When Ca$_{5}$Bi$_{3}$F (#140) (at 300 kelvin) is calculated with r2SCAN+rVV10, the median free path (heat carriers) is 18 nm, the median speed (heat carriers) is 1.8 km/s and the median lifetime (heat carriers) is 9.7 ps.
We ran r2SCAN+rVV10 on Pt$_{2}$IrO$_{6}$ (#12) (at 300 kelvin) and found that its median free path (heat carriers) is 150 nm, its median speed (heat carriers) is 4.0 km/s and its median lifetime (heat carriers) is 36 ps.
When SrAcAl$_{3}$O$_{7}$ (#35) (at 600 kelvin) is calculated with r2SCAN, the median free path (heat carriers) is 18 nm, the median speed (heat carriers) is 2.8 km/s and the median lifetime (heat carriers) is 6.4 ps.
We ran r2SCAN on CaMg$_{2}$TeO$_{6}$ (#146) (at 300 kelvin) and found that its median free path (heat carriers) is 37 nm, its median speed (heat carriers) is 3.8 km/s and its median lifetime (heat carriers) is 8.3 ps.
When calcium fluorovanadate (Ca$_{5}$V$_{3}$O$_{12}$F) (#2) (at 300 kelvin) is calculated with r2SCAN, the median free path (heat carriers) is 1.3 nm, the median speed (heat carriers) is 1.9 km/s and the median lifetime (heat carriers) is 0.79 ps.
We ran r2SCAN on Sr$_{7}$Hf(BO$_{3}$)$_{6}$ (#148) (at 300 kelvin) and found that its median free path (heat carriers) is 12 nm, its median speed (heat carriers) is 2.4 km/s and its median lifetime (heat carriers) is 4.0 ps.
We ran r2SCAN on FeP4 (C2221) (at 600 K) and found that its median free path (heat carriers) is 29 nm, its median speed (heat carriers) is 4.5 km/s and its median lifetime (heat carriers) is 6.5 ps.
When Zn$_{2}$GeSiN$_{4}$ (#4) (at 600 kelvin) is calculated with r2SCAN, the median free path (heat carriers) is 210 nm, the median speed (heat carriers) is 4.1 km/s and the median lifetime (heat carriers) is 40 ps.
We ran r2SCAN on Ca$_{2}$MnN$_{3}$ (#15) (at 300 kelvin) and found that its median free path (heat carriers) is 6.0 nm, its median speed (heat carriers) is 3.0 km/s and its median lifetime (heat carriers) is 1.9 ps.
When Sr$_{2}$Cu$_{2}$ZrSe$_{5}$ (#12) (at 300 kelvin) is calculated with r2SCAN, the median free path (heat carriers) is 8.1 nm, the median speed (heat carriers) is 1.9 km/s and the median lifetime (heat carriers) is 3.9 ps.
We ran r2SCAN on carlfriesite (CaTe$_{3}$O$_{8}$) (at 600 kelvin) and found that its median free path (heat carriers) is 13 nm, its median speed (heat carriers) is 2.5 km/s and its median lifetime (heat carriers) is 4.5 ps.
When Mg$_{2}$CdZn$_{2}$S$_{5}$ (#119) (at 300 kelvin) is calculated with r2SCAN, the median free path (heat carriers) is 95 nm, the median speed (heat carriers) is 2.5 km/s and the median lifetime (heat carriers) is 39 ps.
When zircon thorium germanate (at 600 kelvin) is calculated with r2SCAN, the median free path (heat carriers) is 25 nm, the median speed (heat carriers) is 2.8 km/s and the median lifetime (heat carriers) is 7.7 ps.
We ran r2SCAN+rVV10 on K2PtBr4 (P4/mmm) (at 300 K) and found that its median free path (heat carriers) is 9.5 nm, its median speed (heat carriers) is 1.3 km/s and its median lifetime (heat carriers) is 7.2 ps.
We ran r2SCAN+U on ErCrTeO$_{6}$ (#163) (at 600 kelvin) and found that its median free path (heat carriers) is 27 nm, its median speed (heat carriers) is 3.0 km/s and its median lifetime (heat carriers) is 8.6 ps.
We ran r2SCAN+U on ZnNiTiO$_{4}$ (#74) (at 600 kelvin) and found that its median free path (heat carriers) is 31 nm, its median speed (heat carriers) is 3.6 km/s and its median lifetime (heat carriers) is 7.6 ps.
We ran r2SCAN on SrMgO$_{2}$ (#62) (at 300 kelvin) and found that its median free path (heat carriers) is 22 nm, its median speed (heat carriers) is 3.3 km/s and its median lifetime (heat carriers) is 6.3 ps.
We ran r2SCAN on L12 FeNi$_{3}$ (at 600 kelvin) and found that its median free path (heat carriers) is 8.4 nm, its median speed (heat carriers) is 2.6 km/s and its median lifetime (heat carriers) is 3.2 ps.
When LiBa$_{2}$AlS$_{4}$ (#11) (at 300 kelvin) is calculated with r2SCAN+rVV10, the median free path (heat carriers) is 20 nm, the median speed (heat carriers) is 2.3 km/s and the median lifetime (heat carriers) is 7.9 ps.
When Mg$_{2}$Rh$_{3}$O$_{8}$ (#12) (at 300 kelvin) is calculated with r2SCAN, the median free path (heat carriers) is 32 nm, the median speed (heat carriers) is 3.1 km/s and the median lifetime (heat carriers) is 9.5 ps.
We ran r2SCAN+rVV10 on Na$_{8}$UO$_{6}$ (#148) (at 600 kelvin) and found that its median free path (heat carriers) is 23 nm, its median speed (heat carriers) is 2.8 km/s and its median lifetime (heat carriers) is 5.9 ps.
We ran r2SCAN on Cu$_{3}$TaTeSe$_{2}$S (#8) (at 300 kelvin) and found that its median free path (heat carriers) is 79 nm, its median speed (heat carriers) is 1.8 km/s and its median lifetime (heat carriers) is 40 ps.
When Ho$_{2}$Zn(SO$_{4}$)$_{2}$(TeO$_{3}$)$_{2}$ (#2) (at 300 kelvin) is calculated with r2SCAN, the median free path (heat carriers) is 15 nm, the median speed (heat carriers) is 2.3 km/s and the median lifetime (heat carriers) is 6.2 ps.
When Ho(SeO$_{3}$)Cl (#62) (at 600 kelvin) is calculated with r2SCAN, the median free path (heat carriers) is 9.4 nm, the median speed (heat carriers) is 2.2 km/s and the median lifetime (heat carriers) is 3.0 ps.
When SiSeS (#46) (at 300 kelvin) is calculated with r2SCAN+rVV10, the median free path (heat carriers) is 17 nm, the median speed (heat carriers) is 3.4 km/s and the median lifetime (heat carriers) is 5.0 ps.
When La$_{3}$ScO$_{6}$ (#36) (at 300 kelvin) is calculated with r2SCAN, the median free path (heat carriers) is 37 nm, the median speed (heat carriers) is 2.6 km/s and the median lifetime (heat carriers) is 11 ps.
When SrB$_{2}$S$_{4}$ (#66) (at 300 kelvin) is calculated with r2SCAN, the median free path (heat carriers) is 25 nm, the median speed (heat carriers) is 3.4 km/s and the median lifetime (heat carriers) is 5.9 ps.
When V2MoSiO6 (P1) (at 300 K) is calculated with r2SCAN+U, the median free path (heat carriers) is 58 nm, the median speed (heat carriers) is 4.6 km/s and the median lifetime (heat carriers) is 12 ps.
We ran r2SCAN on YTiSbO6 (P312) (at 600 K) and found that its median free path (heat carriers) is 18 nm, its median speed (heat carriers) is 3.3 km/s and its median lifetime (heat carriers) is 4.7 ps.
We ran r2SCAN on SrMnRhO6 (P312) (at 300 K) and found that its median free path (heat carriers) is 17 nm, its median speed (heat carriers) is 2.7 km/s and its median lifetime (heat carriers) is 6.6 ps.
We ran r2SCAN on zinc selenite (ZnSeO$_{3}$) (#62) (at 300 kelvin) and found that its median free path (heat carriers) is 5.5 nm, its median speed (heat carriers) is 2.5 km/s and its median lifetime (heat carriers) is 2.0 ps.
When CrB-type vanadium monoboride (at 300 kelvin) is calculated with r2SCAN, the median free path (heat carriers) is 360 nm, the median speed (heat carriers) is 5.8 km/s and the median lifetime (heat carriers) is 52 ps.